r2SCAN gives Cl at the Σ7 (21-30)[0001] symmetric tilt grain boundary in hcp Ru (substituting for Ru, 1.64 solute atoms per nm²) a shortest chlorine-ruthenium distance of 2.23 Å, a net atomic charge of the Cl solute from Bader analysis of -0.54 e and an expansion normal to the boundary relative to the clean boundary of -0.01 Å.
PBE0-D3(BJ)//ωB97X-D3(BJ) gives the appearance of O⁺ from gaseous MoOCl3 under electron impact (co-products: MoCl3 + 2 e⁻) (remark: not checked against measurements) a thermodynamic energy threshold E_thr at 0 K of 19.66 eV.